First-principles data

With PBEsol, we obtain for a (11-20) film of HgBiAs (about 8 Å thick, with In for the outermost Hg) a vacuum work function of 3.90 eV.